First-principles data

When Sc3Cd2In in P4/mmm, No. 123 is calculated with PBEsol, the lowest ω_opt(Γ) (< 0 if imaginary) is 83.67 cm-1.
We ran PET-OMat-S (machine-learned potential) on MgHg2S2Se in Cmc2_1, No. 36 and found that its lowest ω_opt(Γ) (< 0 if imaginary) is 27.32 cm-1.
We ran LDA on MnPtGe in P6_3/mmc, No. 194 and found that its lowest ω_opt(Γ) (< 0 if imaginary) is 70.69 cm-1.
When NbCoCu4 in F-43m is calculated with MACE-MPA-0 (machine-learned potential), the lowest ω_opt(Γ) (< 0 if imaginary) is 71.86 cm-1.
When AsFI2 in Cm, No. 8 is calculated with rev-vdW-DF2, the lowest ω_opt(Γ) (< 0 if imaginary) is 28.08 cm-1.
We ran MACE-MPA-0 (machine-learned potential) on Li2RuO3 in Immm and found that its lowest ω_opt(Γ) (< 0 if imaginary) is 172.1 cm-1.
When HfCdGa2 in P4/mmm, No. 123 is calculated with PBEsol, the lowest ω_opt(Γ) (< 0 if imaginary) is 100.4 cm-1.
We ran SevenNet-0+D3(BJ) (machine-learned potential) on Cs2BaZn2S4 in C2/m and found that its lowest ω_opt(Γ) (< 0 if imaginary) is 42.30 cm-1.
We ran MACE-MPA-0 (machine-learned potential) on Ru5Ge2Si3 in P2/m, No. 10 and found that its lowest ω_opt(Γ) (< 0 if imaginary) is 97.30 cm-1.
We ran PBEsol on UAl3 in Pm-3m, No. 221 (uniaxial [001] strain of +1.5%) (remark: not the ground state) and found that its lowest ω_opt(Γ) (< 0 if imaginary) is 178.4 cm-1.
When Ba7Sb3N2 in I4/mmm, No. 139 is calculated with PET-MAD-S 1.6 (machine-learned potential), the lowest ω_opt(Γ) (< 0 if imaginary) is -115.8 cm-1.
When SbCl5 in P2_1/c, No. 14 is calculated with rVV10, the lowest ω_opt(Γ) (< 0 if imaginary) is 19.51 cm-1.
We ran r2SCAN on Fe9Co2Pd in P4/mmm and found that its lowest ω_opt(Γ) (< 0 if imaginary) is 130.9 cm-1.
We ran PBEsol on Cd3P2O8 in P-1, No. 2 and found that its lowest ω_opt(Γ) (< 0 if imaginary) is 11.95 cm-1.
When UBi2O6 in P-3m1, No. 164 ((0001) biaxial strain, ε = +2%) is calculated with r2SCAN, the lowest ω_opt(Γ) (< 0 if imaginary) is 60.25 cm-1, the mean high-frequency relative permittivity is 7.025, the isotropically averaged refractive index n(λ → ∞) is 2.651 and the birefringence (n_e − n_o) is -0.069.
We ran MACE-MPA-0 (machine-learned potential) on Mn7S2Te5 in R3m and found that its lowest ω_opt(Γ) (< 0 if imaginary) is 20.19 cm-1.